Simulation summary

Task: estimate the DFT (PBE) result for NbVO5 (010) in #8 (d_slab = 5.5 Å).
Answer: ionization energy 6.70 eV

Q: What does DFT-LDA give for HfTi2N3 in #139?
A: The N(E) within ~0.4 eV of EF is 0.387 states/eV per atom.

Task: estimate the DFT (PBEsol) result for a (001)-oriented film of NiB (slab thickness of about 9 Å).
Answer: N(E) within ~0.2 eV of EF 0.285 states/eV per atom

Q: What does DFT (PBE) give for PdCoO2 delafossite?
A: The N(E) within ~0.4 eV of EF is 0.340 states/eV per atom.

Task: estimate the DFT (PBEsol) result for the point defect As_Sb in Al3InSb4 in #215 (1 of 16 replaced).
Answer: a-axis lattice constant 6.222 Å, mean distance between the dopant and its 4 nearest neighbours 2.546 Å and per-atom volume change ΔV/V0 -1.441 %

Task: estimate the DFT (PBE) result for the point defect Hf_Y in MgY2Se4 spinel (12.5% Hf-doped).
Answer: a-axis lattice constant 11.61 Å, mean distance between the dopant and its 6 nearest neighbours 2.722 Å and per-atom volume change ΔV/V0 -1.841 %

Task: estimate the DFT-LDA result for a neutral F interstitial in In4PAs3 in Pmm2 (32-atom cell, from the pure elements).
Answer: ΔEf -2.48 eV

Task: estimate the DFT (PBE) result for the point defect Ti_Mo in WMoN2 in #156 (1 of 9 replaced).
Answer: N(E) within ~0.4 eV of EF 0.652 states/eV per atom